Computed values

monoclinic hafnium oxide, Br-on-O substitution, on the O site with 3 Hf neighbours at a mean 2.08 Å, net spin 0 μB at charge +3 and 1 μB at charge +2 by HSE06 (remark: it has rearranged away from the named sites; a lower electronic state was found; one charge is never the lowest (negative U); the host also self-traps holes; such barriers missed their lab check, and real ones can be far lower) => classical barrier for hole capture at charge state +2 (configuration-coordinate diagram) 0.16 eV, Marcus barrier for hole capture in charge state +2 0.17 eV
surface reaction SiCl2N(C(CH3)(NCH(CH3)2))(CH(CH3)2)(ads) → SiClN(C(CH3)(NCH(CH3)2))(CH(CH3)2)(ads) + Cl(ads) on CoSi2(111) (Si termination) by optB88-vdW//rev-vdW-DF2 (remark: the same calculation in rev-vdW-DF2 missed its lab check) => activation barrier relative to the adsorbed reactant 0.53 eV
6-atom Ag cluster on the bare MgO(100) surface, lowest form found, unreacted with the surface by HSE06+D3(BJ)//r²SCAN+rVV10 (remark: the same calculation in r2SCAN+rVV10 missed its lab check) => island binding energy per atom with respect to well-separated adatoms (> 0 if bound) 1.15 eV, average energy per atom needed to remove all atoms of the cluster from the surface to vacuum as free atoms 1.86 eV, E_4 + E_2 − EN (adsorbed clusters, N the total number of atoms) 1.85 eV
gas-phase dissociative ionization e⁻ + EtOH → C2H5⁺ + OH + 2 e⁻, parent molecule: ethanol by CCSD(T)//ωB97X-D3(BJ) => thermochemical threshold Eth(0 K) 12.05 eV
amorphous InGaZnO4 with 6.9 OH per nm², reaction O-H* + Si(OEt)4 → O-Si(OEt)3* + EtOH (first ligand exchange), 1.16 nm² cell by r²SCAN+rVV10 (remark: one patch of a glass that a learned potential made) => zero-point energy correction to the transition-state energy relative to the separated reactants -0.08 eV, zero-point energy correction to the reaction energy from the separated reactants to the separated products 0.01 eV
gas-phase dissociative electron attachment e⁻ + Ga(allyl)2 → Ga(allyl) + allyl⁻ by r²SCAN-D4//ωB97X-D3(BJ) (remark: not checked against measurements) => thermochemical threshold Eth(0 K) 0.18 eV
rhombohedral aluminum fluoride, Ta interstitial by HSE06 (remark: a lower state may be missing; this method missed its lab check) => maximum stable charge state, q_max 5 e, lower end of the stable charge-state range -2 e
reactant complex of the gas-phase ligand exchange Cu(Me-amd) + SiH2Cl2 → CuCl + SiH2ClN(C(CH3)(NCH3))(CH3), singlet; Me-amd: N,N'-dimethylacetamidinate by PBE0-D3(BJ)//ωB97X-D3(BJ) (remark: not checked against measurements) => enthalpy relative to the separated reactants at 298 K -96.9 kJ/mol
wurtzite beryllium oxide (No. 186), B interstitial by r²SCAN with HSE06 band edges (remark: a lower state may be missing; an unsure finite-size correction; the host's gap may be too narrow) => transition level ε(−1/−3) measured from the VBM 7.52 eV, transition level ε(−1/−3) measured down from the CBM 2.04 eV
an O vacancy with added N near the interface of amorphous HfO2 on amorphous InGa3Zn2O8, 0.1 Å into the amorphous HfO2 from interface 2 by HSE06 (remark: one site in one model; the defect moves or rebonds away from this site; a lower structure may be missing; includes a wider rearrangement of the stack; its depth differs with its charge; not checked against measurements) => energy of reaction for passivation, atoms referenced to N2 molecules, Fermi energy at midgap of a-InGa3Zn2O8 (negative = exothermic) 1.93 eV, defect passivation energy using NH3 precursor, 3/2 H2 released, mid-gap Fermi level of amorphous InGa3Zn2O8 (negative = energy released) 3.04 eV
aluminum ad-atom on a single freestanding sheet of 2H-phase MoTe2 by HSE06 (remark: such sites, shapes and spins missed their lab check) => Bader partial charge on the Al atom, cell charge 0 0.74 e, minimum Al–Te distance for defect charge -1 2.84 Å, vertical height of Al above the outermost atomic layer of the monolayer, charge state -1 1.90 Å, Bader partial charge on the Al atom, cell charge -1 0.71 e
Hf0.5Zr0.5O2 (polar orthorhombic, Pca2_1) co-doped with Y on 6.25% and Ge on 3.12% of cation sites, with charge-compensating vacancies on 1.56% of the O sublattice, stress-free, one quasi-random Zr15Hf14Y2GeO63 cell by HSE06 (remark: not checked against measurements) => bulk modulus (Voigt–Reuss–Hill average) 198 GPa, Hill average of the shear modulus, μH 96 GPa
glassy Ga2O3, O atom (bonded to 3 Ga; 3.98 Å from the defect) at an O vacancy (charge 0; the missing O was bonded to 3 Ga; nearest metals Ga at 1.5 Å, Ga at 1.7 Å, Ga at 2.0 Å, Ga at 2.8 Å and Ga at 3.1 Å) by HSE06 on r²SCAN geometries (remark: such values missed their lab check; a learned potential made the glass) => ¹⁷O quadrupole coupling C_Q (eQV_zz/h) 4.70 MHz
reaction CH2CCHC* + O* → CHCCHC* + OH* on the Ir(111) surface by harmonic transition-state theory on rev-vdW-DF2 (remark: this method missed its lab check on barriers; a much lower path may exist) => log10 of the forward rate constant in s⁻¹ at 200 °C, per site at unit coverages -1.8, log10 of the forward rate constant in s⁻¹ at 300 °C, per site at unit coverages 0.9, log10 of the forward rate constant in s⁻¹ at 400 °C, per site at unit coverages 2.7, lg(k_rev/s⁻¹) at 300 °C, site-normalised, unit coverages 4.2
amorphous indium gallium zinc oxide with an atomic ratio of In:Ga:Zn = 1:2:1, O atom (bonded to 1 In and 2 Ga at 1.86 to 2.06 Å), defect-free, quenched sample 4 by HSE06 on r²SCAN geometries (remark: such values missed their lab check; a learned potential made the glass) => ¹⁷O quadrupole coupling C_Q (eQV_zz/h) 4.65 MHz
a free-standing (101) film of 6 cation layers cut from rutile (P42/mnm) TiO2, in-plane lattice relaxed, with areas as cut, bare by HSE06 on r²SCAN+rVV10 geometries (remark: this method missed its lab check; the k-mesh can miss a band edge) => IE from the bulk valence band edge (two-face mean) 7.60 eV